Simulation summary

Formula  Space group  System  Functional  Remark  Result
RbBS<sub>3</sub>  P2<sub>1</sub>/c  at 600 kelvin  r2SCAN  -  median speed (heat carriers along the best direction) 1.8 km/s; median lifetime (heat carriers along the best direction) 0.82 ps
Ba<sub>3</sub>WO<sub>6</sub>  P-1  CB electrons  HSE06+SOC  -  Seebeck coefficient at 300 K (doping 1e+18 per cm³) -552 μV/K; Seebeck coefficient at 300 K (doping 1e+19 per cm³) -356 μV/K; Seebeck coefficient at 300 K (doping 1e+20 per cm³) -175 μV/K; Seebeck coefficient at 300 K (doping 1e+21 per cm³) -55 μV/K
GaSCl  Pmn2<sub>1</sub>  at 300 kelvin  r2SCAN+rVV10  -  lattice thermal conductivity (a) 6.7 W/(m K); lattice thermal conductivity (b) 0.77 W/(m K); lattice thermal conductivity (c) 2.4 W/(m K)
NbOI<sub>2</sub>  C2  CB electrons  r2SCAN+SOC  The undoped crystal's own electrons and holes change the coefficient by 10 μV/K or more up to 10¹⁸ per cm³ at 900 K, and the second set's often at heavier doping and lower temperature too. Those values hang on the gap, and on giving electrons and holes the same relaxation time. r2SCAN usually makes a gap too narrow. HSE06 gives these bands a gap of 1.61 eV  Seebeck coefficient at 300 K (doping 1e+18 per cm³) -601 μV/K; Seebeck coefficient at 300 K (doping 1e+19 per cm³) -404 μV/K; Seebeck coefficient at 300 K (doping 1e+20 per cm³) -210 μV/K; Seebeck coefficient at 300 K (doping 1e+21 per cm³) -41 μV/K
C<sub>10</sub>H<sub>8</sub>CdN<sub>2</sub>O<sub>2</sub>S<sub>2</sub>  P2<sub>1</sub>/c  -  r2SCAN+rVV10  -  rms displacement along one axis at 0 K (N) 0.058 Å; rms displacement along one axis at 0 K (H) 0.137 Å; rms displacement along one axis at 0 K (Cd) 0.047 Å; rms displacement along one axis at 0 K (C) 0.067 Å; rms displacement along one axis at 0 K (O) 0.066 Å; rms displacement along one axis at 0 K (S) 0.060 Å
YCu2ScO2Se2  P4mm  electrons  r2SCAN+SOC  The undoped crystal's own electrons and holes change the coefficient by 10 μV/K or more up to 10¹⁸ per cm³ at 900 K, and the second set's often at heavier doping and lower temperature too. Those values hang on the gap, and on giving electrons and holes the same relaxation time. r2SCAN usually makes a gap too narrow. HSE06 gives these bands a gap of 2.10 eV  Seebeck coefficient at 900 K (doping 1e+18 per cm³) -677 μV/K; Seebeck coefficient at 900 K (doping 1e+19 per cm³) -491 μV/K; Seebeck coefficient at 900 K (doping 1e+20 per cm³) -293 μV/K; Seebeck coefficient at 900 K (doping 1e+21 per cm³) -109 μV/K
mullite-type BiMn<sub>2</sub>O<sub>5</sub>  -  at 300 kelvin  r2SCAN+U  -  lattice thermal conductivity within one 100 nm grain (a) 2.8 W/(m K); lattice thermal conductivity within one 100 nm grain (b) 4.0 W/(m K); lattice thermal conductivity within one 100 nm grain (c) 4.0 W/(m K)
K2VO2(PO4)  P21/c  -  r2SCAN  -  mean phonon frequency (K) 119 cm-1; mean phonon frequency (V) 384 cm-1; mean phonon frequency (P) 630 cm-1; mean phonon frequency (O) 472 cm-1
Al<sub>2</sub>Te<sub>5</sub>  I4/m  -  r2SCAN+rVV10 and r2SCAN  -  electron Frohlich coupling 0.908; electron polaron binding 20 meV; mean longitudinal polar phonon 22 meV
wurtzite GaAs  -  CB electrons  HSE06+SOC  -  highest power factor over relaxation time (with a coefficient of at least 100 microvolt per K, 300 K) 3.4 ×10¹⁰ W/(m K² s); highest power factor over relaxation time (with a coefficient of at least 100 microvolt per K, 600 K) 61 ×10¹⁰ W/(m K² s)
ordered Ga<sub>1.5</sub>Al<sub>0.5</sub>O<sub>3</sub>  R-3  -  r2SCAN  -  band gap's slope at 300 K -0.86 meV/K; band gap's zero point shift -619 meV; band gap's shift at 300 K -742 meV; band gap's change from 0 to 300 K -123 meV; mean electronic permittivity 3.70
Cu<sub>3</sub>NbO<sub>4</sub>  I-42m  -  r2SCAN+SOC  The undoped crystal's own electrons and holes change the coefficient by 10 μV/K or more up to 10²¹ per cm³ at 300 K, up to 10²¹ at 600 K and up to 10²¹ at 900 K, and the second set's often at heavier doping and lower temperature too. Those values, of which some even have their sign reversed, hang on the overlap, and on giving electrons and holes the same relaxation time. r2SCAN can close a real gap. HSE06 gives these bands a gap of 1.35 eV  undoped carriers of each sign (300 K) 5e+19 per cm³; undoped carriers of each sign (600 K) 1.4e+20 per cm³; undoped carriers of each sign (900 K) 2.5e+20 per cm³
AsS<sub>2</sub>  P-1  -  r2SCAN and r2SCAN+rVV10  -  electronic permittivity 7.91; ionic permittivity 10.8; refractive index 2.81; birefringence 0.908; reflectance below the gap 0.226; electronic polarisability 12.1 Å³ per formula unit
BiCuO<sub>3</sub>  P2<sub>1</sub>/c  at 300 kelvin  r2SCAN  -  lattice thermal conductivity within one 100 nm grain (a) 2.4 W/(m K); lattice thermal conductivity within one 100 nm grain (b) 3.2 W/(m K); lattice thermal conductivity within one 100 nm grain (c) 1.2 W/(m K)
Na<sub>4</sub>Ga<sub>3</sub>Ge<sub>3</sub>O<sub>12</sub>I sodalite  -  -  r2SCAN  -  static permittivity 6.0
CdZnSi<sub>2</sub>P<sub>4</sub>  I-4  at 300 kelvin  r2SCAN  -  lattice thermal conductivity within one 100 nm grain (a) 4.7 W/(m K); lattice thermal conductivity within one 100 nm grain (b) 4.7 W/(m K); lattice thermal conductivity within one 100 nm grain (c) 4.1 W/(m K)